Simulation summary

| Crystal | System | Theory | Remark | Reaction energy (from the separated reactants to the adsorbed products) [eV] | Reaction energy (from the separated reactants to the separated products) [eV] |
|---|---|---|---|---|---|
| non-crystalline HfO2 with an areal fluorine density of 6.7 atoms nm⁻² | reaction [C4H9S]* + MoCl5 → Cl* + [C4H9S]MoCl4 at a full inhibitor layer of butanethiol (bound by BuSH + F* → C4H9S* + HF; 4.2 per nm²), A = 1.19 nm² per cell | r2SCAN+rVV10 | not checked against measurements; one patch of a glass that a learned potential made; the slab has a lower form | -1.26 | -0.63 |